BaAg2SiSe2Te2 (Fmm2)
functional: DFT (r2SCAN)
mean electron effective mass: 0.18 electron masses